## sinoite (Si2N2O), bismuth-for-silicon substitution, charge -2, spin 1/2, about C1 symmetry, nucleus: Bi with 1 O at 2.08 Å and 1 N at 2.24 Å, part of the defect and with the most spin
PBEsol on HSE06 geometries results
remark: this charge is never the stable one; the isotropic part lacks core polarization
isotropic ²⁰⁹Bi hyperfine coupling a: -1099 MHz
axial ²⁰⁹Bi hyperfine coupling b (A∥ = a + 2b): 726 MHz